Task: estimate the optB88-vdW//rev-vdW-DF2 result for the reaction HCHO* → HCO* + H* on N-terminated ε-TaN(10-11) (remark: not checked against measurements).
Answer: reaction energy (each species adsorbed separately) -0.71 eV

Q: What does HSE06 on r²SCAN geometries give for MgZnO2:Hf (space group Pmc2₁) with Hf substituting 12.5% of Mg, [Hf_Mg] = 2.6×10²¹ cm⁻³ (ordered alloy, periodic neutral dopants, undoped r2SCAN lattice, site symmetry m, no SOC) (remark: not checked against measurements; the host is distorted throughout the cell)?
A: The calculated mean energy of the second-lowest impurity band in the gap (above the valence band edge) is 3.60 eV, the calculated bottom of the second-lowest impurity band in the gap (above the valence band edge) is 2.89 eV, the calculated top of the second-lowest impurity band in the gap (above the valence band edge) is 3.78 eV, the filling of the second-lowest impurity band in the gap is 100 %, the share on Hf of the second-lowest impurity band in the gap is 15 % and the share on Hf's neighbors of the second-lowest impurity band in the gap is 18 %.

Task: estimate the HSE06-D3//r²SCAN+rVV10 result for InMe3 adsorbed on hydroxylated α-Al2O3(1-102), with 4.1 terminal OH and 4.1 bridging OH per nm² (coverage 0.82 per nm², intact) (remark: not checked against measurements).
Answer: adsorption energy (negative if bound) -1.40 eV

Q: What does ωB97M-V/SMD//B3LYP-D4 give for the first intermediate in the aqueous cleavage of the Ge-Ge bond of Ge(GeH3)2F-GeH3 (a cluster model of germanium) by OH⁻ (3 further explicit waters, etchant at 1 mol/L, associative path; at this point: adduct)?
A: The Ge-Ge Wiberg bond order (bond to the leaving group) is 0.96, the intrinsic atomic orbital charge on the central Ge is 0.46 e, the intrinsic atomic orbital charge on the leaving Ge is 0.27 e and the Ge-O Wiberg bond order (new bond) is 0.53.

Task: estimate the r²SCAN on HSE06 geometries result for S_O-N_O in quartz (silica) (P3221, #154) (charge 0, spin 1/2, about C1 symmetry, nucleus: Si with 3 O at 1.60 to 1.61 Å and 1 S at 2.09 Å, 4.33 Å from the atom with the most spin).
Answer: net spin on the atom (in its Voronoi cell) 0.012 electrons

Task: estimate the PBEsol result for Sn diffusion along the Σ5 (210)[001] symmetric tilt grain boundary in fcc Ir (remark: the same calculation in r2SCAN missed its lab check).
Answer: energy of the substitutional Sn above the most stable state of Sn there 0.00 eV, energy of the pair of substitutional Sn and a vacancy on Ir sites above the most stable state of Sn there 0.26 eV and energy of the Sn interstitial or interstitialcy above the most stable state of Sn there 1.88 eV

Task: estimate the LAK on r²SCAN geometries result for an O atom (neighbours In at 2.15 Å (which has 5 O), In at 2.16 Å (6 O), In at 2.25 Å (4 O), In at 2.34 Å (5 O); 2.33 Å from the defect) at an O vacancy (charge 0; the missing O was bonded to 4 In; nearest metals In at 1.7 Å, In at 2.2 Å, In at 2.3 Å, In at 2.6 Å and In at 3.8 Å) in amorphous In2O3 (remark: such values missed their lab check; a learned potential made the glass; it may ionize in a larger cell; includes a lasting rearrangement of the glass).
Answer: quadrupole coupling C_Q of ¹⁷O -2.65 MHz and field-gradient asymmetry η 0.19

Task: estimate the ωB97M-V/C-PCM//B3LYP-D4 result for HF2⁻-induced splitting of Si(OH)3-N(CH3)SiH3 (SiCN model cluster) at its Si–N bond under aqueous conditions (3 additional explicit water molecules, 1 M etchant, associative mechanism) (remark: this method missed its lab check; the change with temperature is unreliable; ωB97M-V's Si-N barriers are far below those from measured etch rates).
Answer: log10 of the Eyring rate per bond in s⁻¹ (80 °C, 1 mol/L of etchant) 2.8

Q: What does r2SCAN give for a metal with a share of the trapped electrons at an O vacancy (charge 0) in amorphous In-Ga-O with In:Ga = 1:2 (remark: such values missed their lab check; a learned potential made the glass; some sites may ionize in a larger cell; some sites include a lasting rearrangement of the glass)?
A: The size of the quadrupole coupling C_Q of ⁷¹Ga (mean over 38 sites where that is Ga) is 20.5 MHz, the size of the quadrupole coupling C_Q of ⁷¹Ga (lowest of 38 sites where that is Ga) is 6.5 MHz, the size of the quadrupole coupling C_Q of ⁷¹Ga (highest of 38 sites where that is Ga) is 34.8 MHz, the scatter (1σ) of the size of the quadrupole coupling C_Q of ⁷¹Ga (over 38 sites where that is Ga) is 7.3 MHz, the size of the quadrupole coupling C_Q of ⁷¹Ga (mean over the 32 sites where it's bonded to 3 O) is 21.5 MHz and the size of the quadrupole coupling C_Q of ⁷¹Ga (mean over the 6 sites where it's bonded to 4 O) is 14.7 MHz.

Q: What does r²SCAN molecular dynamics give for the recoil ejection of Br from the surface of surface obtained by adding 5.6 Br atoms per nm² to bare Cu(110) (momentum imparted along the outward normal to the topmost atom, Br, held to the surface by 2 Br-Cu bonds, 0.72 nm² surface cell at 0 K) (remark: not checked against measurements)?
A: The outward kinetic energy left to the Br once it has escaped (estimated after a recoil of 3.989 eV) is 0.18 eV and the outward kinetic energy left to the Br once it has escaped (estimated after a recoil of 5.014 eV) is 1.31 eV.

Q: What does r²SCAN-D4/SMD//B3LYP-D4 give for the aqueous cleavage of the Si-O bond of SiF3-OZr(OH)3 (a cluster model of a silicate of Zr) by OH⁻ (3 further explicit waters, etchant at 1 mol/L, associative path) (remark: this method missed its lab check; the metal has fewer neighbors than in many solids, so may react far more easily than its film; the metal may hold too few waters; forms with a further bridge, which can be much lower, were left out)?
A: The Gibbs energy barrier at 25 °C (largest rise from the reactants or any minimum reached first) is 42.4 kJ/mol and the log10 of the Eyring rate per bond in s⁻¹ (25 °C, 1 mol/L of etchant) is 5.4.

Q: What does r2SCAN give for a Si dangling bond (backed by two Si and one O) with added Cl near the interface of SiO2 on Si0.75Ge0.25(001) strained to Si (0.8 angstroms inside the Si0.75Ge0.25 from interface 2) (remark: one site in one model; the site was built around H, so may be tight; a lower structure may be missing; not checked against measurements)?
A: The binding energy (positive if bound) relative to a free Cl atom (charge 0 before and after) is 2.88 eV, the binding energy (positive if bound) relative to a free Cl atom (Fermi level at the VBM of Si0.75Ge0.25) is 2.81 eV, the binding energy (positive if bound) relative to a free Cl atom (Fermi level at mid-gap of Si0.75Ge0.25) is 2.88 eV and the binding energy (positive if bound) relative to a free Cl atom (Fermi level at the CBM of Si0.75Ge0.25) is 2.88 eV.